Computed values

When rhombohedral KSc₄As₃Te₂ in #166 is calculated with r2SCAN, the average volume per atom is 24.6 Å^3/atom.